Q: What does DFT-PBE give for trigonal ScTiAl₂O₆ in P3̄m1?
A: The density of states within about 0.2 eV of the Fermi level is 0.189 states/eV per atom, the spin polarisation near the Fermi level is 99.99 % and the largest spin moment on one atom is 0.696 μB.

Q: What does DFT-r2SCAN give for CdMg4O5 in I-4m2 (-0.8% biaxial strain in the (001) plane)?
A: The volume is 12.6 Å³/atom.

Task: estimate the RPBE result for NiTi2 in Fm-3m.
Answer: density of states within about 0.2 eV of the Fermi level 1.857 states/eV per atom and mean Fermi velocity 1.975 10⁵ m/s

Q: What does DFT-PBE give for orthorhombic MnFe₂Co₂Ni₇ in Pmmm ((001)-plane biaxial strain: -2%)?
A: The longest distance from Fe to its first shell of neighbours is 2.532 Å and the strain normal to the (001) plane is 2.367 %.

Task: estimate the HSE06@PBE result for orthorhombic SbTaCl₈ in Cmmm (under 2 GPa pressure).
Answer: calculated smallest direct gap 2.122 eV

Q: What does PBE+D3(BJ) give for orthorhombic In₂B₄As₃P₃ in Amm2?
A: The energy of formation is 0.22 eV/atom.

Task: estimate the PET-OMat-S (machine-learned potential) result for trigonal In₂AlAsSb₂ in P3m1 (under biaxial strain of +3% in the (0001) plane, other dimensions fixed).
Answer: lowest optical phonon at the zone centre (negative if imaginary) 36.24 cm⁻¹

Q: What does DFT-PBEsol give for orthorhombic LiInHf₂O₆ in Pmm2 (under 6 GPa pressure)?
A: The longest distance from O to its first shell of neighbours is 2.298 Å and the change in volume is -5.849 %.